Simulation summary

We ran PBE+D3(BJ) on a sheet of HfSSe (Cm) (2 layers) and found that its reciprocal of the direction-averaged inverse hole effective mass is 0.209 m₀.
When Pb2TiSnO6 (lead titanium tin oxide) (Amm2, No. 38) is calculated with LDA (remark: doubtful), the reciprocal of the direction-averaged inverse hole effective mass is 0.665 m₀.
When a sheet of InGaSe2 (P-3m1) (4 layers) is calculated with PBE+D3(BJ), the reciprocal of the direction-averaged inverse hole effective mass is 1.659 m₀.
When ordered Ge1.5Si1.5N4 (Imm2, No. 44) is calculated with PBEsol, the reciprocal of the direction-averaged inverse hole effective mass is 0.748 m₀.